First-principles data

Crystal; Space group; Theory; Plasma energy [eV]; Square root of the mean-square Fermi velocity [×10⁵ m/s]; Resistivity–mean free path product (ρλ) [×10⁻¹⁶ Ω m²]; Lowest plasma frequency ω_p [eV]; Drude plasma energy (maximum over directions) [eV]; Product of bulk resistivity and mean free path (ρ_0λ) along the optimal axis [×10⁻¹⁶ Ω m²]
Mg₂Mn₃AlS₈; #12; r2SCAN; 1.62; 3.15; 62.4; 1.43; 1.89; 43.6